Computed values

| formula | symmetry | system | theory | result |
|---|---|---|---|---|
| InSe | - | sheet, +1.5% biaxial strain in its plane | LDA | directionally averaged hole effective mass (harmonic mean) 2.716 m_e |
| Ti2SiGeO8 | Immm | +1.5% biaxial strain in the (001) plane, other dimensions held | r2SCAN | directionally averaged hole effective mass (harmonic mean) 1.679 m_e; average of the two in-plane principal stresses (tension taken as positive) 10.53 GPa |